Within PW91, chromium disilicide (space group Fm-3m, cubic) is found to have a lowest optical phonon at the zone centre (negative if imaginary) of 249.8 cm⁻¹.